Computed values

CrFe<sub>4</sub>Pt (#216) / r²SCAN / real permittivity ε′ at 633 nm: -1.9 / imaginary relative permittivity (2nk) at 633 nm: 22
HfNi<sub>4</sub>Au (#216) / r²SCAN / real permittivity ε′ at 633 nm: -11 / imaginary relative permittivity (2nk) at 633 nm: 24
La<sub>2</sub>Zn<sub>4</sub>GeSi<sub>3</sub> (#115) / r²SCAN / real permittivity ε′ at 633 nm: 0.49 / imaginary relative permittivity (2nk) at 633 nm: 28
BaSn<sub>4</sub> (#139) / r²SCAN / real permittivity ε′ at 633 nm: 0.78 / imaginary relative permittivity (2nk) at 633 nm: 19
InGa<sub>3</sub>Sn<sub>2</sub> (#63) / r²SCAN / real permittivity ε′ at 633 nm: -25 / imaginary relative permittivity (2nk) at 633 nm: 21
Sr<sub>2</sub>NiCu<sub>3</sub>Si<sub>2</sub> (#156) / r²SCAN / real permittivity ε′ at 633 nm: -3.8 / imaginary relative permittivity (2nk) at 633 nm: 9.4
La<sub>2</sub>Ga<sub>2</sub>Ge (#12) / r²SCAN / real permittivity ε′ at 633 nm: 3.4 / imaginary relative permittivity (2nk) at 633 nm: 17
Sc<sub>4</sub>AgZn<sub>2</sub>Ga (#166) / r²SCAN / real permittivity ε′ at 633 nm: 2.2 / imaginary relative permittivity (2nk) at 633 nm: 17
La<sub>6</sub>Pd<sub>13</sub>Zn<sub>4</sub> (#229) / r²SCAN / real permittivity ε′ at 633 nm: -1.8 / imaginary relative permittivity (2nk) at 633 nm: 17
gold monosulfide (AuS) (#15) / r²SCAN / real permittivity ε′ at 633 nm: 2.9 / imaginary relative permittivity (2nk) at 633 nm: 4.7
La<sub>4</sub>GaAsSe<sub>2</sub> (#10) / r²SCAN+rVV10 / real permittivity ε′ at 633 nm: 3.0 / imaginary relative permittivity (2nk) at 633 nm: 5.9
NbVB4 (P6/mmm) / r²SCAN / real permittivity ε′ at 633 nm: -12 / imaginary relative permittivity (2nk) at 633 nm: 14